Formula & Space group & System & Method & Remark & Result \\
\hline
Ta$_2$MoZn & P4/mmm, #123 & neutral Zn vacancy defect (VZn), calculated in a cell of 32 atoms & HSE06 hybrid DFT & - & DOS within ~0.4 eV of E$_F$ 0.406 states/eV per atom \\
V$_2$Ru$_3$Ir$_3$ & P$\bar{6}$m2, #187 & - & r2SCAN+SOC & - & DOS within ~0.4 eV of E$_F$ 1.014 states/eV per atom \\
MgYGe & I4/mmm & - & HSE06 hybrid DFT & - & DOS within ~0.2 eV of E$_F$ 0.279 states/eV per atom \\
Hf$_2$AlB$_6$ & P6/mmm, #191 & (10$\bar{1}$0) surface, slab thickness = 4.6 Å & mBEEF & doubtful: it includes the strain energy of another functional's geometry & surface energy per unit area 3.33 J/m² \\
YIrGa & Pnma, #62 & Ti replacing Y (TiY), 1 out of 8 & DFT-LDA & - & DOS within ~0.4 eV of E$_F$ 0.578 states/eV per atom \\
Ti5MoCu2 & I4/mmm & neutral Ti vacancy (next to 2 Cu, 4 Mo and 8 Ti), 32-atom cell & r2SCAN meta-GGA & - & average outward movement of the atoms coordinating the defect site -0.060 Å; maximum host-atom displacement 0.124 Å \\
K$_2$HgCl$_4$ & C2/m, #12 & (010) surface, slab thickness = 6.2 Å & HSE06 hybrid DFT & - & ⟨d$_{NN}$⟩ 2.687 Å; height difference between the highest and lowest nuclei in the film 5.154 Å; shortest interatomic distance 2.371 Å \\
BaAg$_2$Al & P6$_3$/mmc, #194 & (10$\bar{1}$0) surface, slab thickness = 4.0 Å & DFT (PBEsol) & - & surface energy per unit area 0.96 J/m² \\